First-principles data

As4Te5Se [Cm] / HSE06 with spin-orbit coupling / Eg,dir − Eg (HSE06+SOC) 0.00 eV / spin–orbit lowering of the HSE06 gap Eg 0.14 eV
ZnInON [P3m1] / HSE06 with spin-orbit coupling / Eg,dir − Eg (HSE06+SOC) 0.00 eV / spin–orbit lowering of the HSE06 gap Eg 0.01 eV
TiS2 [R-3m] / HSE06 with spin-orbit coupling / Eg,dir − Eg (HSE06+SOC) 0.50 eV / spin–orbit lowering of the HSE06 gap Eg 0.04 eV
Pb5TeS4 [R-3m] / HSE06 with spin-orbit coupling / Eg,dir − Eg (HSE06+SOC) 0.00 eV
Tl2Ag2TiS4 [P42/mcm] / HSE06 with spin-orbit coupling / Eg,dir − Eg (HSE06+SOC) 0.54 eV / spin–orbit lowering of the HSE06 gap Eg 0.13 eV
Cs2TeSe4 [C2/m] / HSE06 with spin-orbit coupling / Eg,dir − Eg (HSE06+SOC) 0.19 eV / spin–orbit lowering of the HSE06 gap Eg 0.03 eV
BaCaSi [Pnma] / HSE06 with spin-orbit coupling / Eg,dir − Eg (HSE06+SOC) 0.00 eV / spin–orbit lowering of the HSE06 gap Eg 0.00 eV
AuAlS2 [P3m1] / HSE06 with spin-orbit coupling / Eg,dir − Eg (HSE06+SOC) 0.28 eV / spin–orbit lowering of the HSE06 gap Eg 0.12 eV
Tl2CdGeS4 [I-42m] / HSE06 with spin-orbit coupling / Eg,dir − Eg (HSE06+SOC) 0.00 eV / spin–orbit lowering of the HSE06 gap Eg 0.22 eV
HgZn3Te4 [P-43m] / HSE06 with spin-orbit coupling / Eg,dir − Eg (HSE06+SOC) 0.00 eV / spin–orbit lowering of the HSE06 gap Eg 0.31 eV
Ag2MgGeO4 [I-4] / HSE06 with spin-orbit coupling / Eg,dir − Eg (HSE06+SOC) 0.20 eV / spin–orbit lowering of the HSE06 gap Eg 0.04 eV
Ag2In2Se3S [C2] / HSE06 with spin-orbit coupling / Eg,dir − Eg (HSE06+SOC) 0.00 eV / spin–orbit lowering of the HSE06 gap Eg 0.04 eV